Simulation summary

- amorphous In-Zn-O with In:Zn = 1:5, O atom (bonded to 1 In and 3 Zn at 1.96 to 2.09 Å), quenched sample no. 1, free of defects: r²SCAN (remark: such values missed their lab check; a learned potential made the glass) ¹⁷O quadrupolar coupling constant C_Q -1.95 MHz, η (EFG) 0.53
- BaF<sub>2</sub> (bulk) (space group Fm-3m), etch reaction BaF2(s) + 2 Hacac(g) → Ba(acac)2(g) + 2 HF(g): ωB97M-V//r²SCAN+rVV10 (remark: only r2SCAN+rVV10 has a lab check's verdict) overall ΔE per removed atom 3.45 eV
- cubic B1 N1 (space group F-43m), germanium-on-boron substitution: DD-RSH-CAM r<sub>min</sub>(Ge–N), charge state q = +1 1.75 Å, Ge off-site displacement, q = +1 0.00 Å, r<sub>min</sub>(Ge–N), charge state q = 0 1.76 Å, Ge off-site displacement, q = 0 0.13 Å
- cubic SrTiO<sub>3</sub>, lithium-on-strontium substitution: DD-RSH-CAM (remark: this method missed its lab check) q<sub>max</sub> (stable charge states) 1 e, lower end of the stable charge-state range -1 e
- single Hf-for-Ni substitution 0.7 Å under the terminating Si plane of NiSi<sub>2</sub>(111): rev-vdW-DF2 (remark: this method missed its lab check on pure metals) Hf_Ni defect formation energy (μ_Hf from solid Hf, μ_Ni from ferromagnetic bulk Ni) 1.28 eV
- CH<sub>3</sub>C(O)<sub>2</sub>CHC(CH<sub>3</sub>)O* → CH<sub>3</sub>C(CH)O* + CH<sub>3</sub>C(O)O* on Ru(0001): rev-vdW-DF2 (remark: this method missed its lab check) E<sub>TS</sub> − E<sub>IS</sub>, with the adsorbed reactant as initial state 0.36 eV
- adsorbate-free Ir(111), Cl atom (in Cl2Ga; bonded to Ga, and to Ir of the surface) of reacted GaCl3 (split into Cl2Ga (on Ir) and Cl (on Ir)), 0.98 nm⁻² coverage: r²SCAN+rVV10 (remark: other products may be lower) length of the Cl–Ga bond 2.38 Å, Cl–Ir bond length to the surface 2.44 Å, height z (z = 0 at the top heavy atom of the adsorbate-free surface) 2.5 Å
- elementary step Ta(CH<sub>3</sub>)<sub>3</sub>Cl<sub>2</sub>* → Ta(CH<sub>2</sub>)(CH<sub>3</sub>)<sub>2</sub>Cl<sub>2</sub>* + H* on the N-terminated (10-11) surface of ε-phase TaN: rev-vdW-DF2 (remark: this method missed its lab check; it probably has a faster way to split) E<sub>TS</sub> − E<sub>IS</sub>, with the adsorbed reactant as initial state 0.42 eV, transition-state energy relative to the gas-phase reactant -3.04 eV